DFT results

the gas-phase reaction Zr(NEt2)4 + NH3 → Zr(NH2)(NEt2)3 + HNEt2 was studied in transition-state theory on ωB97M-V//PBE0-D3(BJ) (remark: not checked against measurements; the barrier from the reactants' complex may be much higher), where its log10 k_eff (s⁻¹) per molecule at 100 Pa co-reactant pressure and 200 °C equals -1.2, its log10 k_eff (s⁻¹) per molecule at 100 Pa co-reactant pressure and 300 °C equals -0.7 and its log10 k_eff (s⁻¹) per molecule at 100 Pa co-reactant pressure and 400 °C equals -0.3. Within optB88-vdW//rev-vdW-DF2, the reaction AlClI2* → AlClI* + I* on Al-terminated γ-TiAl(110) (remark: this method puts whole depositions too far uphill) is found to have an energy of reaction with all species adsorbed separately of 0.01 eV. Within ωB97M-V//PBE0-D3(BJ), the gas-phase reaction Al(MeCp)3 → Al(MeCp)2 + MeCp (remark: not checked against measurements) is found to have a bond strength as the dissociation enthalpy at T = 298 K of 268.0 kJ mol⁻¹, a reaction free energy at 298 K and 1 bar of 205 kJ mol⁻¹, a reaction free energy at 500 K and 1 bar of 161 kJ mol⁻¹ and a reaction free energy at 700 K and 1 bar of 116 kJ mol⁻¹. Within B2GP-PLYP-D3(BJ)//ωB97X-D3(BJ), gas-phase negative ion formation via e⁻ + WO₂Cl₂ → WO₂Cl⁻ + Cl (remark: not checked against measurements) is found to have a thermodynamic threshold (T = 0 K) of 2.21 eV. gaseous CoCp(CO)(NH3)⁻ (doublet, in loosely held pieces, anion of: ammine(carbonyl)(cyclopentadienyl)cobalt) was studied in ωB97X-D3(BJ), where its zero-point vibrational energy equals 3.427 eV. Within HSE06, lanthanum-site phosphorus (PLa) in hexagonal La₂O₃ (remark: a further charge may be stable) is found to have a highest stable charge state of 2 e and a q_min (lowest stable charge state) of 0.00 e. Within LDA, rock-salt MgO with 1 Be for Mg in 16 formula units ((111) film clamped to the lattice of NbN, space group Cm, pseudocubic axes a ≤ b ≤ c) (remark: the same calculation in r2SCAN+rVV10 missed its lab check; r2SCAN+rVV10 missed a lab check of how strain shifts anatase's soft mode) is found to have a soft-mode frequency ω_s in the a direction of 325 cm^-1, a polar soft-mode frequency ω_SM along b of 325 cm^-1, a frequency of the c-polarised soft phonon of 325 cm^-1, a Δε_soft/ε_ion along a of 0.12, a ratio of the soft-mode dielectric strength to the ionic permittivity along b of 0.12 and a relative weight of the soft mode in the phonon part of the permittivity (E ∥ c) of 0.12. gas-phase ligand exchange between MoO₂Br₂ and AlH₃ to form MoH(O)₂Br and AlH₂Br was studied in transition-state theory with Eckart tunneling on CCSD(T)//ωB97X-D3(BJ) (remark: not checked against measurements; in ωB97M-V at 300 °C it's limited by collisions, so only an upper bound; overstated, as the saddle lies below the reactants; its basis overbinds saddles with such heavy atoms, so the barrier is probably too low), where its log10 of the bimolecular rate constant in cm³/(molecule·s) at 100 °C (high-pressure limit) equals -9.4, its log10 of the bimolecular rate constant in cm³/(molecule·s) at 200 °C (high-pressure limit) equals -9.3, its log10 of the bimolecular rate constant in cm³/(molecule·s) at 300 °C (high-pressure limit) equals -9.3 and its log10 of the bimolecular rate constant in cm³/(molecule·s) at 400 °C (high-pressure limit) equals -9.5. Within r2SCAN-D4//ωB97X-D3(BJ), an intermediate of the gas-phase ligand exchange Ti(N(CH3)2)4 + AlH(CH3)2 → TiH(N(CH3)2)3 + Al(N(CH3)2)(CH3)2 (singlet, with both the old and the new bonds) (remark: not checked against measurements) is found to have a H(298 K) − ΣH(free reactants, 298 K) of -131.6 kJ mol⁻¹. Within r2SCAN + SOC, Mo₂CoB₂ (space group Immm, #71) (crystal structure from r²SCAN, cell edges a, b, c in order of increasing length) is found to have a G/A (ballistic) across (111) of 0.719 ×10¹⁵ S/m². Within HSE06-D3(BJ)//r2SCAN+rVV10, the etch step *Al + *OH + HCl(g) → *Al-Cl + H2O(g) (HCl turning OH into H2O) on amorphous Al₂O₃ with an OH coverage of 7.2 nm⁻² (surface area of 1.11 nm² per cell) (remark: not checked against measurements; one patch of a glass that a learned potential made; other bonds change too; the surface is metastable, as it has a lower form) is found to have an adsorption energy before reaction (negative if bound) of -0.55 eV. Within LAK on r2SCAN geometries, an O atom (bonded to 1 In, 1 Ga and 1 Zn at 1.84 to 2.09 Å) in a-InGaZnO₄ at a low density of 5.53 g/cm³ (quenched structure 7, no defects) (remark: such values missed their lab check; a learned potential made the glass) is found to have a NQCC C_Q for ¹⁷O of 3.52 MHz. Within LAK on r2SCAN geometries, an O atom (bonded to 4 In at 2.15 to 2.48 Å) in amorphous In-Ga mixed oxide with a molar In-to-Ga ratio of 1:1 (quenched structure 3, no defects) (remark: such values missed their lab check; a learned potential made the glass) is found to have a NQCC C_Q for ¹⁷O of 2.75 MHz. Within RPBE//rev-vdW-DF2, Ni(Me-amd)2 adsorbed on Al/Ni-terminated NiAl(110) precovered with 4.9 CN per nm² (1.64 nm² cell, Me-amd: N,N'-dimethylacetamidinate) (remark: the same calculation in rev-vdW-DF2 missed its lab check on clean surfaces; it binds differently on the clean surface) is found to have an adsorption energy difference from the bare surface (positive if weaker) of 1.27 eV. Within HSE06 on r2SCAN geometries, a Ga atom (bonded to 4 O; 3.43 Å from the defect) at interstitial H (charge -1; as a hydroxyl; nearest metals Ga at 2.7 Å, In at 2.7 Å, In at 2.8 Å, In at 2.9 Å and In at 3.1 Å) in amorphous InGaZnO_x (In/Ga/Zn molar ratio 2/2/1) (remark: such values missed their lab check; a learned potential made the glass; metals trap two of the electrons, and in HSE06 such forms are almost never as stable as charge +1) is found to have a nuclear quadrupole coupling constant C_Q of ⁷¹Ga of -14.8 MHz. Within RPBE//rev-vdW-DF2, CH3CH2CH2 adsorbed on Ni(111) (remark: the same calculation in rev-vdW-DF2 missed its lab check) is found to have a formation energy with CH₄(g) and H₂(g) as reference states of 2.88 eV. Within r2SCAN, silicon-site aluminum (AlSi) in zircon-type HfSiO₄ (spin magnetic moments of 1 and 0 μB in charge states 0 and -1, respectively) (remark: the same atoms are lower as another defect; this method missed its lab check) is found to have a charge-state transition level (0/-1) referenced to the VBM of 0.15 eV and a charge-state transition level (0/-1) under the CBM of 5.84 eV. Within rev-vdW-DF2, the transition state for diffusion of H into the stepped Ru(10-15) surface (1.0 H atoms/nm², between its most stable site on the surface and that up to 2.15 Å deep) is found to have a H vib. freq. (fixed host, lower of 2 modes ⊥ to path) of 1534 cm^-1 and a H vib. freq. (fixed host, higher of 2 modes ⊥ to path) of 1689 cm^-1. Within r2SCAN + T-matrix and Boltzmann transport, magnesium-site antimony (SbMg) in rock-salt MgO (defects of charge +3 at 1×10²⁰ cm⁻³, 300 K, single-mode relaxation time approximation, no scattering by free electrons or holes) (remark: this method missed its lab check on dopants that give free carriers; the defect's scattering is probably a little low) is found to have a ν at 50% cumulative κ_L of 6.1 THz and a phonon mean free path at 50% cumulative thermal conductivity of 24 nm. Within PBEsol + Boltzmann transport with a constant relaxation time, LiPdH (space group P4/mmm) (r2SCAN structure) (remark: the same calculation in r2SCAN missed its lab check on Hall coefficients for a constant mean free path; a component's sign depends on the scattering that is assumed) is found to have an ordinary R_H (B ∥ a, B → 0, 295 K) of -1.58 ×10⁻¹⁰ m³/C, an ordinary Hall resistivity per unit field ρ_H/B at 295 K for weak B along c (negative for electron-like conduction) of 2.89 ×10⁻¹⁰ m³/C and a directional mean of the ordinary Hall coefficient for ω_cτ ≪ 1 at 295 K (R_H < 0 for electrons) of -0.093 ×10⁻¹⁰ m³/C. The oxygen vacancy (VO) in sinoite (Si₂N₂O) (net charge +1, electron spin 1/2, roughly Cs local symmetry) was studied in PBEsol on HSE06 geometries (remark: this charge is never the stable one), where its net unpaired spin on all nitrogen atoms combined equals 0.36 electrons, its net unpaired spin on all oxygen atoms combined equals 0.04 electrons and its net unpaired spin on all silicon atoms combined equals 0.60 electrons. Within rev-vdW-DF2//r2SCAN+rVV10, tricarbonyl(trimethylenemethane)ruthenium adsorbed on a full inhibitor layer of ethanol (bound by EtOH → C2H5O* + ½ H2; 5.9 per nm²), less one molecule per cell, on bare (110) face of molybdenum (A = 1.54 nm² per cell) (remark: not checked against measurements; it binds more strongly between the inhibitors; the reference layer relaxed to a lower form) is found to have a molecular E_ads, negative for exothermic adsorption of -0.10 eV. Within transition-state theory on RPBE//r2SCAN+rVV10, the etch step *AlF2 + *F → AlF3(g) (the Al is an adatom, and takes F from the terrace) on RuAl(110) with 4.0 F per nm² on its terrace (1.00 nm² cell) (remark: not checked against measurements; its electronic state is in doubt; r2SCAN+rVV10's magnetism here may be an artefact; the products lie above the transition state) is found to have a lg(k/s⁻¹) for passage over the barrier at 25 °C of 7.8, a lg(k/s⁻¹) for passage over the barrier at 250 °C of 10.1 and a lg(k/s⁻¹) for passage over the barrier at 600 °C of 11.2. Within scalar-relativistic r2SCAN, a neutral Rb atom interacting with a neutral Os atom in vacuum (projectile: Rb, target: Os at rest, energy: lab frame, scattering: classical, potential: repulsive part, state: lowest found) (remark: not checked against measurements) is found to have a nuclear stopping cross-section S_n(E) at E = 145 eV of 309 eV Å², a nuclear stopping cross-section S_n(E) at E = 435 eV of 606 eV Å², a nuclear stopping cross-section S_n(E) at E = 1449 eV of 1150 eV Å² and a nuclear stopping cross-section S_n(E) at E = 4348 eV of 1910 eV Å². Within optB88-vdW//r2SCAN+rVV10, HfI4 adsorbed on a full inhibitor layer of acetylacetone (enol) (bound by Hacac + NH2* → C5H7O2* + NH3; 3.4 per nm²) on amorphous Si3N4 with 4.3 NH2 and 4.3 NH per nm² (1.16 nm² cell) (remark: not checked against measurements; one patch of a glass that a learned potential made; the slab has a lower form) is found to have a molecular E_ads, negative for exothermic adsorption of -1.57 eV. the transition state for gas-phase abstraction from RuF₅ by atomic hydrogen to give RuF₄ and HF (quintet path) was studied in ωB97X-D3(BJ), where its interatomic distance R(Ru-F) of the cleaving bond equals 1.88 Å, its Ru-F Mayer bond order (breaking bond) equals 0.75, its incipient H–F bond distance equals 1.86 Å and its Mayer bond order between the bond-forming H and F atoms equals 0.12. Within r2SCAN+rVV10//rev-vdW-DF2, the breakup of surface-bound TiNF₃ into surface-bound TiF₃ and N fragments on (100)-oriented, N/Ti-terminated TiN (remark: the same calculation in rev-vdW-DF2 missed its lab check; the saddle has no imaginary mode on a rigid slab; the top lies below the separated reactants or products) is found to have a reaction barrier measured from the adsorbed reactant of 2.98 eV. Within LAK, interstitial N in a stack of monoclinic HfO2(010) between W(110) electrodes with 5.6 more O per nm² (interface 1, 1.7 Å from the electrode's surface plane, 9.4×10¹³ /cm²) (remark: one site in one model; the defect moves or rebonds away from this site; only its sign was checked against measurements) is found to have an electron Schottky barrier shift (positive if the effective work function rises) of 0.10 eV. A Cl atom (bonded to Ta of the surface) of reacted HCl (split into Cl (on Ta) and H (on Ta)) on clean cubic TaN(100) in a distorted geometry (surface coverage 0.65 nm⁻²) was studied in r2SCAN ΔSCF on r2SCAN+rVV10 geometries (remark: its lab check passed, but had no case like this; the thin slab distorts; the surface is metastable, as it has a lower form; the slab is probably too thin, so it may be 0.4 eV off; other products may be lower), where its Cl 2p3/2 binding energy (referenced to the Fermi level, calibrated to one measured line) equals 198.43 eV. Within scalar-relativistic PBE0, a neutral Li atom interacting with a neutral Sr atom in vacuum (head-on impact, CM-frame energies, lowest electronic state obtained) (remark: not checked against measurements) is found to have a classical turning point at 1 eV of 2.370 Å, a classical turning point at 3 eV of 1.857 Å, a classical turning point at 10 eV of 1.377 Å, a classical turning point at 30 eV of 1.053 Å, a classical turning point at 100 eV of 0.729 Å and a classical turning point at 300 eV of 0.499 Å. thermal ALD of PtSi on Si-terminated PtSi(011) (axes b < a < c) from PtCl2(CO)2, then Si3H8 (doses: 10 Pa for 2 s then 100 Pa for 10 s, with 5 s purges) was studied in a mean-field microkinetic model on optB88-vdW//rev-vdW-DF2 (worse than guessing on published processes) (remark: this model missed its lab check; growth from the precursor alone may be false; the model has no sink for the precursor's carbon, so any that stays limits growth; some by-products' volatility is assumed; saturation is unsure, as dense layers rebuild the surface; a dose's limit may be the assumed depth at some temperatures), where its onset temperature of the ALD window in a scan from 50 to 400 °C equals 300 °C. Within r2SCAN with HSE06 band edges, zinc-site carbon (CZn) in ordered inverse spinel Zn₂SnO₄ (space group P4₁22, #91) (site 4a, first coordination shell 6 × O, average site–O distance 2.13 Å) (remark: a lower state may be missing; a further charge may be stable) is found to have a highest stable charge state of 2 e and a q_min (lowest stable charge state) of 1 e.